First-principles data

Formula; Space group; measured; Theory; Remark; Result
rock-salt AgBr; -; zone-centre LO phonon = 17 meV, or 137 cm⁻¹; HSE06 hybrid DFT; -; "highest phonon at Γ with LO-TO splitting 122 cm⁻¹; LO phonon at Γ 122 cm⁻¹"
B1 KBr; -; zone-centre LO phonon = 163 cm⁻¹ (rock-salt, neutron scattering); BLYP; -; "highest phonon at Γ with LO-TO splitting 145 cm⁻¹; LO phonon at Γ 145 cm⁻¹"
tetragonal GaAgS2; -; -; HSEsol; -; highest phonon at Γ with LO-TO splitting 404 cm⁻¹
ferroelectric NaNO2; -; -; DFT (PBEsol); -; highest phonon at Γ with LO-TO splitting 1365 cm⁻¹
inverse spinel Fe2MgO4; #74; -; optB86b-vdW; the same as without the splitting, since it is a metal in optB86b-vdW; highest phonon at Γ with LO-TO splitting 620 cm⁻¹
double perovskite FeNaCs2Cl6; #225; -; r2SCAN meta-GGA; with HSE06's ε∞; highest phonon at Γ with LO-TO splitting 293 cm⁻¹
altaite (PbTe); -; zone-centre LO phonon = 114 cm⁻¹ (temperature-independent, neutron scattering and tunneling); r2SCAN+D3; -; "highest phonon at Γ with LO-TO splitting 118 cm⁻¹; LO phonon at Γ 118 cm⁻¹"
wolframite-type MgWO4; P2/c; -; r2SCAN meta-GGA; -; highest phonon at Γ with LO-TO splitting 924 cm⁻¹
rock-salt EuTe; -; EuTe (phase not stated): zone-centre LO phonon = 145 cm⁻¹ (1.8 K, resonant Raman scattering); vdW-DF2; the same as without the splitting, since it is a metal in vdW-DF2; highest phonon at Γ with LO-TO splitting 96.1 cm⁻¹
ilmenite TiCoO3; -; -; PBE+U; -; highest phonon at Γ with LO-TO splitting 718 cm⁻¹
Cu3N; Pm-3m; -; PBE0; -; "highest phonon at Γ with LO-TO splitting 677 cm⁻¹; LO phonon at Γ 677 cm⁻¹"
FeCuS2; #122; -; revPBE+D3; "D3 may have made this false; the same as without the splitting, since it is a metal in revPBE+D3"; highest phonon at Γ with LO-TO splitting 398 cm⁻¹
zinc-blende ZnTe; -; zone-centre LO phonon = 25.5 meV (300 K); PBE0; -; "highest phonon at Γ with LO-TO splitting 206 cm⁻¹; LO phonon at Γ 206 cm⁻¹"
AlTa4C3 MAX phase; -; -; r2SCAN+D4; the same as without the splitting, since it is a metal in r²SCAN+D4; highest phonon at Γ with LO-TO splitting 683 cm⁻¹
KLuW2O8; C2/c; -; HSEsol; -; highest phonon at Γ with LO-TO splitting 978 cm⁻¹
Mn2ZnO4; #141; -; r2SCAN+rVV10; with HSE06's ε∞; highest phonon at Γ with LO-TO splitting 741 cm⁻¹
rock-salt NaCl; #225; zone-centre LO phonon = 260 cm⁻¹ (NaCl structure, 298 K, IR reflectivity analysis); revPBE; -; "highest phonon at Γ with LO-TO splitting 234 cm⁻¹; LO phonon at Γ 234 cm⁻¹"
Ta2AlC MAX phase; P63/mmc; -; revPBE+D3; the same as without the splitting, since it is a metal in revPBE+D3; highest phonon at Γ with LO-TO splitting 686 cm⁻¹
chalcopyrite-type ZnGeP2; -; -; r2SCAN meta-GGA; -; highest phonon at Γ with LO-TO splitting 401 cm⁻¹
alpha-AlTi3C2; -; -; revPBE; the same as without the splitting, since it is a metal in revPBE; highest phonon at Γ with LO-TO splitting 646 cm⁻¹
NaCl-type InTe; -; -; BEEF-vdW; the same as without the splitting, since it is a metal in BEEF-vdW; highest phonon at Γ with LO-TO splitting 68.9 cm⁻¹
Li2GeO3; #36; -; DFT (PBEsol); -; highest phonon at Γ with LO-TO splitting 875 cm⁻¹
B1 YbTe; -; zone-centre LO phonon = 145 cm⁻¹ (IR); r2SCAN meta-GGA; the same as without the splitting, since it is a metal in r²SCAN; highest phonon at Γ with LO-TO splitting 116 cm⁻¹
3R-FeCuO2; -; -; r2SCAN+D4; with HSE06's ε∞; highest phonon at Γ with LO-TO splitting 713 cm⁻¹
rock-salt TiN; #225; -; optB88-vdW; the same as without the splitting, since it is a metal in optB88-vdW; highest phonon at Γ with LO-TO splitting 515 cm⁻¹
C; Fd-3m; zone-centre LO phonon = 1330 cm⁻¹ (diamond); revPBE; -; highest phonon at Γ with LO-TO splitting 1281 cm⁻¹
hexagonal CdS; -; zone-centre LO phonon = 305 cm⁻¹; DFT (PBE); -; highest phonon at Γ with LO-TO splitting 280 cm⁻¹
geikielite (TiMgO3); -; -; PBE0; -; highest phonon at Γ with LO-TO splitting 834 cm⁻¹
Be; P63/mmc; -; HSEsol; the same as without the splitting, since it has no polar mode; highest phonon at Γ with LO-TO splitting 717 cm⁻¹
AlB2-type MgB2; #191; -; optB86b-vdW; the same as without the splitting, since it is a metal in optB86b-vdW; highest phonon at Γ with LO-TO splitting 682 cm⁻¹
chalcopyrite GaCuS2; -; -; DFT (PBE); -; highest phonon at Γ with LO-TO splitting 365 cm⁻¹
AlNb2C MAX phase; -; -; HSE06+D3; the same as without the splitting, since it is a metal in HSE06+D3; highest phonon at Γ with LO-TO splitting 686 cm⁻¹